TeO2 in the amorphous state, reaction Te-O + H2O → Te-OH + H-O of one molecule with one Te-O bond, in the reactant complex for cleavage of one typical Te–O bond (length 2.02 Å, Te–O–Te angle 119°, Te center bound to 4 O, departing O to 2 Te); r2SCAN+rVV10 (remark: a learned potential made the glass); distance from the attacked Te to the leaving O: 2.02 Å; distance from the attacked Te to the molecule's O: 2.35 Å; distance from the molecule's O to the transferred H: 0.98 Å; distance from the leaving O to the transferred H: 2.43 Å